We ran HSE12s on the (101) AgSn surface [I4/m] (thickness t = 8.9 Å) and found that its work function is 4.31 eV. When the (110) surface of AuCu2 [I4/mmm] (8.6 Å film) is calculated with HISS+SOC, the work function is 4.88 eV. We ran SOGGA on the (101̄0) Y₃Zn₂Ga surface [P3̄m1] (thickness t = 8.6 Å) and found that its work function is 3.43 eV. We ran SG4 on a (110) thin film of Ba₅Mg₄Ga (approximately 9 Å thick, {110} in cubic notation) and found that its work function is 2.50 eV. We ran HSE on the (112̄0) VSn₂ surface [P6₄22] (thickness t = 11.3 Å) (remark: doubtful) and found that its work function is 3.97 eV. We ran LDA on the (101) Hf₈Sn surface [I4/mmm] (thickness t = 7.8 Å) and found that its work function is 3.79 eV. We ran GGA-PBEsol on the (100) surface of La3PtTe2 [I4/mmm] (6.7 Å film) and found that its work function is 2.99 eV. When the (11-20) surface of LaAgPb [P63mc] (7.3 Å film) is calculated with LDA, the work function is 4.07 eV. When the (110) Mg₂YAg surface [F4̄3m] (thickness t = 9.9 Å) is calculated with HSEsol+SOC, the work function is 3.43 eV. When a sheet of MnS5F [P1] (1 layer) is calculated with r2SCAN+rVV10 (remark: doubtful), the work function is 5.60 eV. We ran TM on the (001) WIr₂Al₈ surface [Immm] (thickness t = 5.5 Å) and found that its work function is 4.53 eV. When the (101̄0) CrNi₅ surface [P6̄2m] (thickness t = 3.7 Å) is calculated with HSE (remark: doubtful), the work function is 4.32 eV. When the (110) VS surface [Pnma] (thickness t = 4.1 Å) is calculated with GGA-PBEsol, the work function is 4.35 eV. When the (001) surface of Ag3Al [C2/c] (4.7 Å film) is calculated with GGA-PBEsol, the work function is 4.57 eV. We ran GGA-PBEsol on the (0001) CaIn₂Bi₂ surface [P6₃/mmc] (thickness t = 9.2 Å) and found that its work function is 3.98 eV. When the (100) surface of La5In3 [I4/mcm] (12.7 Å film) is calculated with GGA-PBEsol, the work function is 3.29 eV. We ran GGA-PBEsol on the (0001) MnCo₃ surface [R3̄m] (thickness t = 3.9 Å) and found that its work function is 4.90 eV. We ran GGA-PBEsol on the (10-10) surface of CeSn [P63/mmc] (15.1 Å film) and found that its work function is 4.42 eV. We ran r2SCAN+SOC on the (010) Mg₃LaY₂Ir₃ surface [Amm2] (thickness t = 6.3 Å) and found that its work function is 3.17 eV. We ran GGA-PBEsol on the (100) Mn₂Fe surface [C2/m] (thickness t = 13.0 Å) (remark: doubtful) and found that its work function is 4.39 eV. We ran rVV10 on a sheet of Hf3SnSe8 [P2/m] (2 layers) and found that its work function is 5.90 eV. We ran HSE03 on a two-dimensional crystal of WOF₃ and found that its work function is 5.36 eV. When the (010) La₂AgSi surface [P2₁/m] (thickness t = 8.8 Å) is calculated with r2SCAN+rVV10, the work function is 2.90 eV. We ran r²SCAN on the (100) Pt₅Sn surface [C2/m] (thickness t = 12.5 Å) and found that its work function is 5.02 eV.